Simulation summary

[MACE-MPA-0 (machine-learned potential)] AuInCr4Te8 (space group F-43m, #216): average volume per atom = 28.3 Å3/atom
[PBE+D3] PbBi4Te7 (space group P-3m1) (remark: doubtful: it includes the strain energy of another functional's geometry): formation energy per atom = -0.26 eV per atom [experimental value: formation enthalpy = -253 kJ/mol (298 K)]
[DFT-PBEsol] ScInN2 (space group C2/m, #12), +1.5% shear strain between [001] and [010]: calculated minimum vertical band gap = 1.434 eV
[DFT-PBEsol] YGaAl2N4 (space group P3m1, #156), on the lattice of InGaAl2N4: mean nearest-neighbor separation = 1.926 Å, Y-site bond length averaged over the 4 nearest neighbours = 2.144 Å
[DFT (LDA)] Li2AgSb (space group Fm-3m, #225) (remark: doubtful: differences from other cells or methods may come from unequal k-meshes, smearings or other settings): c11 = 50.21 GPa, c12 = 58.99 GPa, c44 = 50.27 GPa
[SevenNet-l3i5 (machine-learned potential)] Ba2ZrPbO6 (space group P4/mmm, #123): modulus of rigidity (Hill average) = 73.28 GPa, VRH-averaged elastic modulus E = 184.2 GPa, c11 = 241.8 GPa, c12 = 69.81 GPa, c13 = 69.67 GPa, c33 = 234.3 GPa
[DFT-PBE] GaAl2As3 (space group I-4m2, #119), +2% biaxial strain in the (001) plane: cell length a = 4.143 Å, lattice parameter c = 16.85 Å, volumetric mass density = 4.000 g/cc, mean nearest-neighbor separation = 2.500 Å, minimum first-shell distance around Al = 2.497 Å, maximum first-shell Al–neighbour separation r_max = 2.501 Å
[DFT-r2SCAN] Ni6AuCu2Sn3 (space group Immm, #71), +1% biaxial strain in the (100) plane: density of states N(E) averaged over approximately E_F ± 0.4 eV = 0.519 states/eV per atom
[rev-vdW-DF2] ZnSn2GeO4 (space group Cm, #8), at 8 GPa (remark: doubtful): direction-averaged hole mass m_h (harmonic mean) = 1.751 m_e
[DFT (LDA)] Ti3Nb2C2N3 (space group Imm2, #44): density of states N(E) averaged over approximately E_F ± 0.2 eV = 0.412 states/eV per atom
[DFT-PBEsol] Ti2AlO4 (space group Fd-3m, #227), at 3 GPa: density of states N(E) averaged over approximately E_F ± 0.4 eV = 0.478 states/eV per atom
[DFT-PBEsol] vacancy-ordered double perovskite Cs2TeCl6 (space group Fm-3m), at 1 GPa: static dielectric constant = 7.0